Simulation summary

r2SCAN meta-GGA gives a Ti2NiAl3(110) slab [No. 123] (spin polarization neglected) a surface energy of 1.9 J/m².
r2SCAN+rVV10 gives ordered InSb0.5P0.5 [No. 122] a volume of 30 Å³ per atom.
r2SCAN+rVV10 predicts that FeZn15Sn16Sb16As16 [No. 1] has a largest atomic moment of 3.14 μB, a magnetisation of 0.00 T and a lead of parallel spins over the best other order of -5 meV per magnetic atom.
r2SCAN+rVV10 predicts that Ba4Pt3O9 [No. 1] has a formation energy of -2.0 eV per atom.
r2SCAN+rVV10 gives BeGeSb2 [No. 122] a formation energy of 0.0 eV per atom.
r2SCAN meta-GGA predicts that Pr7GaNb8O32 [C2] has a formation energy of -3.2 eV per atom.
r2SCAN meta-GGA gives MnAl15Sn8O32 [No. 1] a formation energy of -2.6 eV per atom.
r2SCAN meta-GGA predicts that NaGeSbO5 [No. 15] has a formation energy of -1.8 eV per atom.
r2SCAN meta-GGA predicts that an alpha2-Ti3Ga(0001) slab has an adsorption energy of F by r2SCAN of -3.265 eV.
r2SCAN, against HSE06's band edges predicts that Ge on the O site in CdGaON [No. 29] has a peak of the defect's emission of 0.21 eV and a defect's classical barrier to capture of 0.02 eV.
r2SCAN meta-GGA predicts that an Y4InN3(10-12) slab [No. 194] has a work function of 2.9 eV.
r2SCAN meta-GGA gives ScHf2Sb [No. 82] a calculated band gap of 0.0 eV.
r2SCANh gives BiMg16In7P8N32 [No. 8] a calculated band gap with spin-orbit coupling of 2.22 eV, a density of 4.56 g/cm³ and an energy above competing phases of 47 meV/atom.
Experiment gives Zr(SO4)2 (Pnma) a density of 3.71 g/cm³ (α, single crystal, direct density measurement). r2SCAN meta-GGA predicts that Zr(SO4)2 [Pnma] has a density of 3.63 g/cm³, an energy above competing phases of -108 meV/atom and a cohesive energy of 5.16 eV/atom.
r2SCAN meta-GGA gives the (101) surface of KCdCl3 (potassium cadmium trichloride) [No. 62] a semilocal electron affinity of 3.27 eV and a semilocal ionisation energy of 7.58 eV.
GGA-PBEsol predicts that Y2CuGe3 [No. 69] has a bulk modulus of 94 GPa.